Computed values

crystal & space group & system & theory & γ$_{surf}$ [J/m²] \\
\hline
(10-10)-oriented Zr$_{6}$AlTe$_{2}$ surface & P-62m & - & r²SCAN & 1.2 \\
Pd8Au3 & C2/m & (112) surface & r²SCAN & 1.4 \\
(101)-oriented Fe$_{7}$Co$_{4}$Ga surface & P-1 & - & r²SCAN & 2.4 \\
(001)-oriented BaAs$_{2}$P surface & C2/m & - & r²SCAN & 0.4 \\
geikielite (magnesium titanium trioxide) & - & (10-14) surface plane & r²SCAN+rVV10 & 1.4 \\
(210) Hf2TcGa2 surface & #127 & - & r²SCAN & 2.2 \\
LiSnTe2 & R-3m & (0001) surface & r²SCAN+rVV10 & 0.4 \\
(100)-oriented Gd$_{11}$Al$_{20}$SbO$_{48}$ surface & F222 & - & r²SCAN & 1.6 \\
(33-1)-oriented Cd$_{2}$ZnTe$_{3}$ surface & Cc & - & r²SCAN+rVV10 & 0.4 \\
(0001)-oriented KTl surface & P6$_{3}$/mmc & - & r²SCAN+rVV10 & 0.1 \\
(102)-oriented Ga$_{2}$SnTe surface & I-42d & - & r²SCAN+rVV10 & 0.7 \\
MgNb5B2 & I4/mcm & (001) surface & r²SCAN & 1.6 \\